With MACE-MPA-0 (machine-learned potential), we obtain for ordered Ta0.25Nb0.75Co in #6 an energy of mixing from TaCo and NbCo in the Cmcm structure of 0.170 meV/atom.